Simulation summary

SnGe3Se2Te2 (space group Pm) | PBE | average volume per atom 27.3 Å^3/atom
sphalerite-type CdSe | RPBE | calculated E_gap 0.76 eV; vs measured: band gap = 1.7 eV (zincblende, 300 K)
chalcopyrite MgSnAs2, (1 1 0)-oriented surface, 6.5-Å-thick slab | PBE | specific surface energy 0.56 J/m^2
Ag2ClBr (space group R-3m), (11-20)-oriented surface, 8.1-Å-thick slab | HSE06@PBE | calculated minimum direct band gap 2.484 eV
zinc-blende SiGe | PBE | calculated E_gap 0.57 eV; vs measured: Si0.5Ge0.5 (alloy, amorphous): optical gap = 1.45 eV (film, hydrogenated a-Si,Ge:H, about 50 at.% Ge, glow discharge, Tauc plot)
Na2PdC2 (space group P-3m1), (11-20)-oriented surface, 4.5-Å-thick slab | r2SCAN | mean nearest-neighbour distance 1.871 Å | z_max − z_min of the slab's atomic positions 2.340 Å | minimum atomic pair distance r_min 1.262 Å
AuSn4, (001) thin film, thickness t ≈ 10 Å | PW91 | work function 4.34 eV
WMo2S3Se3 (space group Cm), neutral S vacancy (site 1 of 3), 27-atom cell | PBE+D3(BJ) | calculated largest gap near EF 0.397 eV | calculated HOMO-LUMO energy gap ΔEHL 0.397 eV